We ran r2SCAN+U on tetragonal MnCaO2 in I41/amd, tetragonal and found that its magnetization M is 0.00 μB per atom.
When SbF3 in R3m is calculated with r2SCAN+D4, the magnetization M is 0.00 μB per atom.
We ran PBE on rhombohedral Hf3B4O12 in R-3, rhombohedral and found that its magnetization M is 0.00 μB per atom.
When orthorhombic Mn2VB3 in Cmcm, orthorhombic is calculated with r2SCAN (remark: the magnetic order is undecided), the magnetization M is 0.00 μB per atom.
We ran r2SCAN on GdAu2 in Imma and found that its magnetization M is 2.49 μB per atom.
We ran r2SCANh on SrBe4O5 in C2/c and found that its magnetization M is 0.00 μB per atom.
When Li3LuI6 in C2 is calculated with r2SCAN+rVV10, the magnetization M is 0.00 μB per atom.
We ran HSE06 on RbLuF4 in Cmcm and found that its magnetization M is 0.00 μB per atom.
We ran r2SCAN+U on BeMnAlO4 in P21/c and found that its magnetization M is 0.00 μB per atom.
When KCoO2 in P4/nmm is calculated with PBE, the magnetization M is 0.00 μB per atom.
We ran r2SCAN+D3 on orthorhombic LaSrO2Br in Cmcm, orthorhombic and found that its magnetization M is 0.00 μB per atom.
We ran HSE06 on monoclinic TcBi2O5 in C2/c, monoclinic and found that its magnetization M is 0.00 μB per atom.
We ran r2SCAN on cubic Al2CoRe in Fm-3m, cubic and found that its magnetization M is 0.18 μB per atom.
We ran PBE on CoNiB2 in I41md and found that its magnetization M is 0.00 μB per atom.
When BaMn2Ni2As3 in P-4m2 is calculated with r2SCAN, the magnetization M is 0.88 μB per atom.
When triclinic VMgF6 in P-1, triclinic is calculated with r2SCAN+U (remark: the magnetic order is undecided), the magnetization M is 0.12 μB per atom.
We ran r2SCANh on tetragonal Zn3SiSb2Te2 in P-4m2, tetragonal and found that its magnetization M is 0.00 μB per atom.
When orthorhombic HfAg2Rb2Se4 in C222, orthorhombic is calculated with r2SCAN+rVV10, the magnetization M is 0.00 μB per atom.
When cubic LiCsF2 in Fd-3m, cubic is calculated with r2SCAN, the magnetization M is 0.00 μB per atom.
We ran r2SCAN on tetragonal V2CrO6 in P42/mnm, tetragonal and found that its magnetization M is 0.44 μB per atom.
When orthorhombic AlCo2Pr2 in Immm, orthorhombic is calculated with PBE (remark: 4f moments left out), the magnetization M is 0.00 μB per atom.
We ran r2SCAN on rhombohedral TiPaAcBaO6 in R3, rhombohedral and found that its magnetization M is 0.20 μB per atom.
When orthorhombic BiAuRb2 in Cmcm, orthorhombic is calculated with PBE, the magnetization M is 0.00 μB per atom.
When NaCl-type scandium monoselenide is calculated with r2SCAN+rVV10, the magnetization M is 0.00 μB per atom.
When cubic Ni2Gd in Fd-3m, cubic is calculated with PBE, the magnetization M is 0.00 μB per atom. Experimentally, Ni2Gd (Fd-3m) has a saturation moment per atom of 2.37 μB (C15 Laves (MgCu2 type)).
When cubic InCu4Ca in F-43m, cubic is calculated with r2SCAN, the magnetization M is 0.00 μB per atom.
We ran r2SCAN+rVV10 on PrZrAs in I4/mmm (remark: 4f moments left out; the magnetic order is undecided) and found that its magnetization M is 0.15 μB per atom.
We ran r2SCAN+rVV10 on orthorhombic CuCs2SbSe4 in Fddd, orthorhombic and found that its magnetization M is 0.00 μB per atom.
When tetragonal Fe4Th3Si4 in I4/mmm, tetragonal is calculated with r2SCAN, the magnetization M is 0.00 μB per atom.
We ran optB86b-vdW on demicheleite-(Br) (bismuth sulfide bromide) and found that its magnetization M is 0.00 μB per atom.
When NiOsSi in Pnma is calculated with r2SCAN, the magnetization M is 0.00 μB per atom.
When orthorhombic sodium iron phosphate in Cmcm, orthorhombic is calculated with PBE, the magnetization M is 0.00 μB per atom.